Crystal, Case, Method, Remark, Result
reaction C2H5Cl(g) + e⁻ → CH3CHCl⁺(g) + H⁻(g) + e⁻, parent molecule: chloroethane, PBE0-D3(BJ)//ωB97X-D3(BJ), not checked against measurements, thermochemical threshold energy at 0 K 11.23 eV
gas-phase dissociation WO2Me2 → W(O)Me2 + O, -, CCSD(T)//ωB97X-D3(BJ), not checked against measurements; some of this molecule's thresholds have a large triples correction; a ground state's spin is unsure, bond dissociation energy at 0 K 7.75 eV
α-cristobalite SiO2(101) with 4.9 single silanols per nm², "reaction O-Zr(NMe2)3* + NH3 → O-Zr(NH2)(NMe2)2* + HNMe2 (co-reactant's ligand exchange; following O-H* + Zr(NMe2)4 → O-Zr(NMe2)3* + HNMe2; the grafted Zr is bonded to one O and one OH of the surface), 1.63 nm² cell", transition-state theory on r²SCAN+rVV10, this method missed its lab check on barriers; a barrierless path may exist; a lower path may exist, "log10 of the rate constant of crossing the barrier in s⁻¹ (from the adsorbed state, 300 °C) 3.5; log10 of the rate constant of crossing the barrier in s⁻¹ (from the adsorbed state, 400 °C) 4.8"
elementary step Al(CH3)F* + * → Al(CH3)* + F* on Mo(110), -, harmonic transition-state theory on r²SCAN+rVV10//rev-vdW-DF2, the same calculation in rev-vdW-DF2 missed its lab check on barriers, "log10 of the forward rate constant in s⁻¹ (200 °C) 8.1; log10 of the forward rate constant in s⁻¹ (300 °C) 8.9; log10 of the forward rate constant in s⁻¹ (400 °C) 9.5; log10 of the backward rate constant in s⁻¹ (300 °C, per site at unit coverages) 9.5"